DFT-r2SCAN run on Be (space group #194), fully relaxed (0001)[2-1-10] shear deformation finished: d_min(Be–Be) at peak stress (neighbor pairs of the unstrained lattice) = 2.13 Å, maximum Be-Be distance at maximum stress among pairs that are neighbors at zero strain = 2.43 Å